Calculated properties

Compound & Space group & Case & Theory & Surface energy [J m⁻²] \\
\hline
tetragonal SmFe2Si2(001) & #139 & non-spin-polarized & PBEsol & 1.82 \\